| Compound | System | Theory | Remark | Result |
|---|---|---|---|---|
| hexagonal gallium nitride | aluminum–fluorine complex (Al_Ga–F_i), charge -1, atom: F with 1 Al at 1.81 Å, 2 Ga at 2.00 to 2.01 Å and 3 N at 2.27 to 2.34 Å, part of the defect | HSE06 ΔSCF on r2SCAN geometries | such values missed their lab check, which had only other elements | F 1s XPS chemical shift vs. F on the N site (q = +2) -3.19 eV |
| monoclinic (P21/c) Hf0.5Zr0.5O2 with Gd on 6.25% and Ga on 6.25% of cation sites and compensating vacancies on 3.12% of O sites | unstressed, disorder represented by a single Hf14Zr14Gd2Ga2O62 quasirandom cell | r²SCAN | not checked against measurements | direction-averaged optical permittivity 4.58 |
| transition state for conversion of SiH3N(CH3)2 and N2H4 into SiH3NHNH2 and HN(CH3)2 by homogeneous vapor-phase protonolysis | S = 0 pathway | ωB97X-D3(BJ) | - | d(Si–N) of the breaking bond 1.89 angstrom; Mayer bond order of the breaking Si–N bond 0.76; d(H–N) of the breaking bond 1.33 angstrom; Mayer bond order of the breaking H–N bond 0.44; Si-N distance (forming bond) 2.04 angstrom; Mayer bond order (MBO) of the Si–N bond being formed 0.62 |
| gaseous SiH2(NsBu2) | name: (di-sec-butylamido)dihydridosilicon | PBE0-D3(BJ)//ωB97X-D3(BJ) | not checked against measurements | VIE 6.71 eV; adiabatic IE 5.99 eV; VEA 0.25 eV; adiabatic EA 1.08 eV; anion vertical detachment energy 1.81 eV |